Simulation summary

crystal  symmetry  theory  remark  result
orthorhombic Y2Cu2Zn  Immm, #71  r2SCAN+rVV10  the magnetic order is undecided  highest magnetic moment on any atom 0.07 μB; Js 0.05 T; absolute spin polarisation at the Fermi level 28 %; lowest energy among non-FM spin configurations, referenced to FM 2 meV per magnetic atom
Mn3(PO4)2  P21/c  r2SCAN+rVV10  -  highest magnetic moment on any atom 4.19 μB; Js 0.00 T; lowest energy among non-FM spin configurations, referenced to FM -19 meV per magnetic atom
cubic VZn6  Fm-3m, #225  r2SCAN+rVV10  -  highest magnetic moment on any atom 1.49 μB; Js 0.17 T; absolute spin polarisation at the Fermi level 76 %; lowest energy among non-FM spin configurations, referenced to FM 63 meV per magnetic atom
triclinic Li24CoNb7O28  P1, #1  r²SCAN  -  highest magnetic moment on any atom 2.48 μB; Js 0.00 T; lowest energy among non-FM spin configurations, referenced to FM -1 meV per magnetic atom